{"compound": "Pt5SSe9", "space_group": "P3m1", "method": "r2SCAN+D3(BJ)", "remark": "doubtful", "density of states within about 0.4 eV of the Fermi level [states/eV per atom]": 0.211}
{"compound": "Zr-Zn-Sn compound Zr5Zn2Sn", "space_group": "Fmmm", "system": "neutral zirconium-on-zinc antisite defect, 32-atom host supercell, chemical potentials taken from the elemental phases", "method": "GGA-PBEsol", "formation energy [eV]": 0.41}
{"compound": "Na3ScF6", "space_group": "P21/c", "system": "(001) surface, 8.1 Å film", "method": "r²SCAN", "ionization energy [eV]": 7.99}
{"compound": "Sc-Cu-Al compound Sc3Cu2Al", "space_group": "P4/mmm", "system": "neutral aluminum-on-scandium antisite defect (8-fold site), 24-atom host supercell, chemical potentials taken from the elemental phases", "method": "PET-MAD-S 1.6 (machine-learned potential)", "formation energy [eV]": 0.15}